Computed values

[DFT-HSE06] Sr₂AlNbO₆ (space group P4/mmm), under uniaxial strain of -2% in the [001] direction: cell length a = 3.938 Å, unit cell dimension c = 7.635 Å, density = 5.486 g/cm^3, mean nearest-neighbour (NN) spacing = 2.065 Å, min. Nb–1NN distance = 1.918 Å, first-shell Nb bond distance (max.) = 1.969 Å
[PBE+U] Eu₂Ni₅Zn₅ (space group Pmmm): cell length a = 3.964 Å, lattice constant b = 5.366 Å, unit cell dimension c = 9.093 Å